Calculated properties

We ran PBEsol on half-Heusler NbIrGe (F-43m) and found that its VRH Poisson's ratio is 0.329, its longitudinal wave speed c$_{L}$ in a polycrystal is 5.297 km/s, its S-wave velocity of the polycrystalline material is 2.672 km/s and its Debye temperature from elastic constants is 342.7 K.
We ran LDA on cubic TaIrSi (F$\bar{4}$3m) and found that its VRH Poisson's ratio is 0.331, its longitudinal wave speed c$_{L}$ in a polycrystal is 5.218 km/s, its S-wave velocity of the polycrystalline material is 2.625 km/s and its Debye temperature from elastic constants is 341.4 K.
When cubic perovskite CsMgCl$_{3}$ (Pm$\bar{3}$m) is calculated with r2SCAN, the VRH Poisson's ratio is 0.241, the longitudinal wave speed c$_{L}$ in a polycrystal is 4.466 km/s, the S-wave velocity of the polycrystalline material is 2.609 km/s and the Debye temperature from elastic constants is 290.7 K.
When TiTe2 (Fd-3m) is calculated with PBEsol, the VRH Poisson's ratio is 0.321, the longitudinal wave speed c$_{L}$ in a polycrystal is 3.241 km/s, the S-wave velocity of the polycrystalline material is 1.665 km/s and the Debye temperature from elastic constants is 186.9 K.
We ran r2SCAN on cubic TaSn (P2$_{1}$3) and found that its VRH Poisson's ratio is 0.370, its longitudinal wave speed c$_{L}$ in a polycrystal is 4.154 km/s, its S-wave velocity of the polycrystalline material is 1.889 km/s and its Debye temperature from elastic constants is 233.8 K.
We ran PBEsol on PtAuCuZn (Pmmm) and found that its VRH Poisson's ratio is 0.337, its longitudinal wave speed c$_{L}$ in a polycrystal is 4.282 km/s, its S-wave velocity of the polycrystalline material is 2.125 km/s and its Debye temperature from elastic constants is 294.1 K.
We ran PBEsol on orthorhombic ordered CaGe$_{0.5}$Si$_{0.5}$ (Amm2) and found that its VRH Poisson's ratio is 0.207, its longitudinal wave speed c$_{L}$ in a polycrystal is 5.759 km/s, its S-wave velocity of the polycrystalline material is 3.500 km/s and its Debye temperature from elastic constants is 402.0 K.
We ran PBEsol on cubic Zr$_{3}$As$_{4}$ (I$\bar{4}$3d) and found that its VRH Poisson's ratio is 0.267, its longitudinal wave speed c$_{L}$ in a polycrystal is 5.512 km/s, its S-wave velocity of the polycrystalline material is 3.108 km/s and its Debye temperature from elastic constants is 387.1 K.